First-principles data

Ni7PtSi8 (P-1), (001) surface, ending in Ni4Si4 over Ni3PtSi4 by r2SCAN → shift of the outer Si atoms toward the vacuum, relative to the slab midplane -0.08 Å, shift of the outer Ni atoms toward the vacuum, relative to the slab midplane -0.17 Å
rhombohedral MgCdO2 (R-3m, no. 166), Mg vacancy by r2SCAN with HSE06 band edges → number of unpaired electrons per defect of charge +2 0.00, number of unpaired electrons per defect of charge -1 1, number of unpaired electrons per defect of charge -2 0.00